First-principles data

Task: estimate the r2SCAN meta-GGA result for SnMgP₂O₈ (C2/m) (remark: without LO-TO splitting).
Answer: highest Γ-point phonon frequency 1245 cm^-1

Q: What does r2SCAN+rVV10 give for CoSi₂N₂S₂ (C2/m) (at 2 GPa)?
A: The mean atomic volume is 14.5 Å³/atom.

Q: What does HSE06 hybrid DFT give for CuAl4Si (R-3m) (remark: doubtful: it includes the strain energy of another functional's geometry)?
A: The E_f is -0.02 eV/atom.

Task: estimate the DFT (PBEsol) result for the barium magnesium oxide BaMgO₂ (P4/nmm).
Answer: CBM effective mass 0.51 m_e

Task: estimate the PBEsol+D3(BJ) result for Ca3SiS (Imma).
Answer: mean atomic volume 26.3 Å³/atom

Q: What does SevenNet-0 (machine-learned potential) give for Sc₃Se₂S (Immm) (+2% uniaxial strain along [001])?
A: The lowest optical phonon frequency at Γ (imaginary shown as negative) is 75.27 cm^-1.

Q: What does DFT (PBEsol) give for Ca3SSe2 (P-3m1)?
A: The E_f is -2.09 eV/atom.

Task: estimate the SevenNet-0 (machine-learned potential) result for the zirconium ruthenium palladium silicide ZrRuPdSi₂ (I-4m2).
Answer: mean atomic volume 15.8 Å³/atom